monoclinic Nb1 Pt1 Ru2 in #12 / r²SCAN+SOC / D(E) averaged from about 0.4 eV below to about 0.4 eV above E_F: 0.691 states/eV per atom
tetragonal Ag1 Au1 In1 Y3 in #139 / HSEsol / D(E) averaged from about 0.4 eV below to about 0.4 eV above E_F: 0.501 states/eV per atom / mixing energy relative to Y3Ag2In and Y3Au2In in the P4/mmm structure: -4.333 meV per atom